reaction Al(N(CH3)2)3(g) + Ir(CH2CHCH2)(CO)3(g) → IrAl(s) + 3 CH3NCH2(g) + 3/2 C2H4(g) + 3 CO(g) + H2(g) by rev-vdW-DF2 (remark: this method missed its lab check, putting depositions too far uphill) => electronic reaction energy ΔE_r 4.58 eV, free energy of reaction, ΔG_r, at 200 °C and a partial pressure of 1 bar for each gas -0.65 eV, free energy of reaction, ΔG_r, at 300 °C and a partial pressure of 1 bar for each gas -1.60 eV, free energy of reaction, ΔG_r, at 400 °C and a partial pressure of 1 bar for each gas -2.55 eV
reaction 31 Ni(tmeda)Cl2(g) + 12 SiCl4(g) + 55 H2(g) → Ni31Si12(s) + 31 tmeda(g) + 110 HCl(g), tmeda: tetramethylethylenediamine by RPBE//rev-vdW-DF2 (remark: this method missed its lab check, putting depositions too far uphill) => electronic reaction energy ΔE_r 23.00 eV, free energy of reaction, ΔG_r, at 200 °C and a partial pressure of 1 bar for each gas -17.63 eV, free energy of reaction, ΔG_r, at 300 °C and a partial pressure of 1 bar for each gas -25.47 eV, free energy of reaction, ΔG_r, at 400 °C and a partial pressure of 1 bar for each gas -33.24 eV